r²SCAN+D3(BJ) gives Sb2Si3S9 in P6_3/m a m_e* of 0.78 m_0.